Compound  Space group  Theory  Computed direct band gap [eV]
Sc3HO2S2  P3m1  HSE06 hybrid DFT  3.46